Calculated properties

At the AM05 level, Ni3Co5Si2Ge2 (#25) shows a DOS near EF (about ±0.4 eV) of 0.892 states/eV per atom, a spin polarization near the Fermi level of -5.88 % and a maximum local spin moment of 0.184 μ_B.
According to LDA, Bi2Se (#164) ((0001) biaxial strain, ε∥ = +1%, ε⊥ = 0) has a DOS near EF (about ±0.4 eV) of 0.547 states/eV per atom.
At the GGA-PBEsol level, L11 PtCo (moments aligned ferromagnetically) shows a DOS near EF (about ±0.4 eV) of 1.123 states/eV per atom, a spin polarization near the Fermi level of -61.27 % and a maximum local spin moment of 1.848 μ_B. Measurements on PtCo (CuAuI type, P4/mmm) find an ordered moment of 1.6 μB (for Co, atomically ordered).
At the LDA level, Ir6ScBaSi4 (#191) (remark: doubtful) shows a DOS near EF (about ±0.4 eV) of 0.337 states/eV per atom.